Calculated properties

formula	symmetry	system	method	remark	result
Mo(CO)6 on amorphous SiO2 with 4.1 OH/nm²	-	non-dissociative adsorption, θ = 0.69 nm⁻²	RPBE-D3//r2SCAN+rVV10	the same calculation in r2SCAN+rVV10 missed its lab check; one small patch, and a learned potential made the glass; the surface is metastable, as it has a lower form	adsorption energy, defined as E(adsorbate/surface) − E(surface) − E(free adsorbate) -0.71 eV
clean (110)-oriented RuAl surface	-	surface Al atom (bonded to 6 Ru and 3 Al, and to N of the adsorbate; 0.1 Å above the adsorbate-free surface's top heavy atom) beside intact adsorbed NH, surface coverage 1.00 nm⁻²	PBEsol ΔSCF on r2SCAN+rVV10 geometries	its lab check passed, but had no case like this; its calibration, in a metal, may not carry over	Fermi-referenced Al 2p3/2 XPS binding energy calibrated to a single measured peak 72.08 eV
am-InGaZnO4 with a surface OH concentration of 6.9 per nm²	-	Mg atom (in HMgO; bonded to O, and to 3 O of the surface) of the adsorbed product of the step O-Mg(C5H5)* + H2O → O-Mg(OH)* + CpH (earlier: MgCp2 binds at O-H and loses Cp as CpH), surface coverage 0.86 nm⁻²	HSE06 ΔSCF on r2SCAN+rVV10 geometries	not checked against measurements; one small patch, and a learned potential made the glass; the surface is metastable, as it has a lower form; the product may have lower forms	core-level Mg 2p3/2 binding-energy shift (relative to Mg bonded to 10 C in gaseous MgCp2) -0.79 eV
amorphous 5:1:3 indium-gallium-zinc oxide	-	In atom (bonded to 6 O; 2.16 Å from the defect) at an O vacancy (charge +2; the missing O was bonded to 4 In; nearest metals In at 2.2 Å, In at 2.4 Å, In at 2.4 Å, In at 2.4 Å and Zn at 3.6 Å)	HSE06 on r2SCAN geometries	such values missed their lab check, which had only other elements; a learned potential made the glass	indium-115 quadrupolar coupling C_Q 191 MHz
amorphous HfO2 film surface with an areal OH density of 6.7/nm²	-	reaction [C5H9O2]* + Hf(NMe2)4 → NMe2* + [C5H9O2]Hf(NMe2)3* (Hf(NMe2)4 = tetrakis(dimethylamido)hafnium) at a full inhibitor layer of pivalic acid (bound by tBuCOOH + OH* → C5H9O2* + H2O; 3.3 per nm²), 1.19 nm² surface unit cell, gas-phase pressure of 10 Pa	transition-state theory on optB88-vdW//r2SCAN+rVV10	not checked against measurements; a chelated product may be lower; a higher saddle may lie on the way; a product has no bond to the surface, and might desorb; an unconfirmed saddle; one patch of a glass that a learned potential made; with estimated vibrations	common logarithm of the rate coefficient for the reverse process (per second) at 250 °C 2.8
cubic molybdenum (Mo)	Im-3m, No. 229	substitutional Bi impurity (Bi_Mo)	LAK + defect scattering theory	-	Δρ_0/c in the dilute limit 8.50 μΩ cm per at.%
Cu(111) (clean surface)	-	inhibitor layer of diethyl sulfide (bound by Et2S → C4H9S* + ½ H2), 1.48 nm² periodic slab model	RPBE//r2SCAN+rVV10	r2SCAN+rVV10 missed its lab check on layers' densities and losses	reaction energy per added molecule from 0 to 0.7 per nm² 1.20 eV; reaction energy per added molecule from 0.7 to 1.3 per nm² 1.08 eV; reaction energy per added molecule from 1.3 to 2 per nm² 1.52 eV
hexagonal NiPdSi	P-62m, No. 189	after r2SCAN structural relaxation	r2SCAN with spin–orbit coupling	-	ρλ along the a axis at constant λ 21.7 ×10⁻¹⁶ Ω m²; product of bulk resistivity and electron mean free path for current along c, with constant mean free path 15.9 ×10⁻¹⁶ Ω m²; resistivity scaling figure of merit ρλ (constant-λ approximation, from orientation-averaged σ) 19.4 ×10⁻¹⁶ Ω m²
the gas-phase dissociation SnCl4(SMe2)⁺ (in loosely held pieces) → SnCl4⁺ + Me2S	-	-	ωB97M-V//ωB97X-D3(BJ)	not checked against measurements	ΔE of dissociation at 0 K 3.07 eV
gas-phase dissociation ZnH(NEtMe)⁺ → ZnH + NEtMe⁺ (rearranged)	-	-	ωB97M-V//ωB97X-D3(BJ)	not checked against measurements	ΔE of dissociation at 0 K 0.73 eV
N occupying the oxygen site in amorphous 4:2:3 In-Ga-Zn oxide	-	O site with bonds of 1.82 Å to Ga, 1.97 and 2.02 Å to Zn and 2.26 Å to In before substitution	DD-PBE0	a learned potential made the glass; not checked against measurements, and a related check on crystals missed; one site in one model	O-vacancy filling reaction energy vs. ½N2 (q_empty = 0, q_filled = -1, E_F at CBM, favorable below zero) 0.10 eV; O-vacancy filling reaction energy vs. ½N2 (q_empty = +2, q_filled = -1, E_F at CBM, favorable below zero) -0.13 eV
amorphous 1:3:2 indium-gallium-zinc oxide	-	Zn atom (neighbours O at 2.01, 2.04, 2.10, 2.10 and 2.19 Å; nearest metal Zn at 3.01 Å), undefected host, quenched structure no. 5	DFT (r2SCAN)	not checked against measurements; a learned potential made the glass	initial-state Zn 1s binding energy relative to the average for zinc in the defect-free film -0.09 eV
LaF3(0001)	-	reaction La(HCOO)* + F* + HCOOH(g) → La(HCOO)2* + HF(g) at a top La atom (originally bonded to 9 F), 1.33 nm² cell	HSE06-D3(BJ)//r2SCAN+rVV10	not checked against measurements	energy change on ligand uptake -0.25 eV
amorphous 2:1:2 indium-gallium-zinc oxide	-	In atom (neighbours O at 2.10, 2.13, 2.18, 2.34 and 2.46 Å; H at 1.92 Å; nearest metal In at 3.07 Å; 1.92 Å from the defect) at an O vacancy holding two H (charge +2; as one H on metal and a hydroxyl; the missing O was bonded to 2 In and 2 Zn; nearest metals In at 2.2 Å, In at 2.6 Å, Zn at 2.7 Å, Zn at 3.0 Å and In at 3.8 Å)	DFT (r2SCAN)	not checked against measurements; a learned potential made the glass; the structure isn't a minimum in HSE06; without the cell's charged background, about 0.2 eV higher per unit of positive charge; with the core hole its sign may differ	initial-state In 1s binding energy relative to the average for indium in the defect-free film 0.36 eV; In 1s BE shift (initial state only, same atom, defective minus pristine) 0.10 eV
anosovite-type tantalum(V) nitride	-	C substituting for N (C_N), Wyckoff position 4c, coordinated by 4 Ta at an average distance of 2.14 Å	r2SCAN with HSE06 band edges	an unsure finite-size correction; a charge may not be stable; this method missed its lab check	transition level ε(5+/-) measured from the VBM 1.14 eV; transition level ε(5+/-) measured down from the CBM 1.13 eV
face-centered cubic iridium	-	complex of a lattice vacancy and a substitutional Co impurity (V_Ir–Co_Ir), at the lowest point of the migration energy curve	RPBE	the same calculation in PBEsol missed its lab check	relaxation volume ΔV_rel -7.9 Å³